First-principles data

Q: What does r2SCAN meta-GGA give for the Fe-Ga-Al compound Fe₇Ga₅Al₁₉ [R3]?
A: The electronic permittivity by r2SCAN is 31.85.